Computed values

With DFT-HSE06, we obtain for Ga-site W in GaN (charge state +1, S = 1, approximately C_3v symmetry) a net spin magnetization summed over all Ga sites of 0.18 electrons, a net spin magnetization summed over all N sites of 0.36 electrons and a net spin magnetization summed over all W sites of 1.46 electrons.

With DFT-HSE06, we obtain for Ga on Si's site next to Zr on Si's site in α-quartz SiO2 (P3221) (charge 0, spin 1/2, about C1 symmetry) (remark: HSE06, which gave the structure, may spread the hole too far) a net spin magnetization summed over all Ga sites of -0.01 electrons, a net spin magnetization summed over all O sites of 1.02 electrons, a net spin magnetization summed over all Si sites of 0.00 electrons and a net spin magnetization summed over all Zr sites of -0.01 electrons.

Calculations on a defect pair of Zr-site Sc and Zr-site Ga in monoclinic ZrO2 (-1 charge state, S = 1/2, symmetry close to C1) with PBEsol on HSE06 geometries (remark: this charge is never the stable one) yield a net spin magnetization summed over all Ga sites of -0.01 electrons, a net spin magnetization summed over all O sites of 1.04 electrons, a net spin magnetization summed over all Sc sites of -0.01 electrons and a net spin magnetization summed over all Zr sites of -0.02 electrons.